Simulation summary

| Formula | Theory | Remark | Result |
|---|---|---|---|
| asymmetric 45° grain boundary (11 -2 -9 -8)/(-3 10 -7 -12) in hcp Ru | r2SCAN | - | excess volume per unit area 0.31 Å; smallest distance between two Ru atoms 2.33 Å |
| asymmetric 44.4° grain boundary (1 -11 5)/(-1 -1 1) (Σ21) in L12 Al3Sc | r2SCAN | - | excess volume per unit area 0.40 Å; smallest distance between two Al atoms 2.47 Å; shortest aluminum-scandium distance 2.68 Å; smallest distance between two Sc atoms 3.13 Å |
| RuAl (CsCl type) fault set up as an APB on (1 2 1) with shift vector 1/2[1 -1 1] and ending at a shift close to [0.59 -0.59 0.59] | r2SCAN | it slid to another displacement vector as it relaxed | excess volume per unit area 0.10 Å; smallest distance between two Al atoms 2.61 Å; shortest aluminum-ruthenium distance 2.49 Å; smallest distance between two Ru atoms 2.50 Å |